Computed values

Task: estimate the r2SCAN+rVV10 result for Ta/Ir(111) (single adatom, B step, triangular microfacet) (remark: the program warned about an electronic state).
Answer: d<sub>NN</sub>(Ir) at the step foot 2.48 Å, Bader net atomic charge at the bottom of the step 1.41 e and size of the Hirshfeld local spin moment at the step foot 0.00 Bohr magnetons